Calculated properties

## amorphous InGaZnO4 (cooled at 3 K/ps), Ga atom (with a share of the trapped electrons; neighbours O at 1.86, 1.98 and 2.09 Å; nearest metal Zn at 2.53 Å; 1.61 Å from the defect) at an O vacancy (charge 0; the missing O was bonded to 2 Ga and 1 Zn; nearest metals Zn at 1.4 Å, Ga at 1.6 Å, Ga at 2.6 Å, Ga at 3.2 Å and Zn at 3.5 Å)
HSE06 ΔSCF on r2SCAN geometries results
remark: not checked against measurements; a learned potential made the glass
core-electron binding energy shift ΔCEBE of Ga 2p from the Ga mean in the defect-free film: -0.53 eV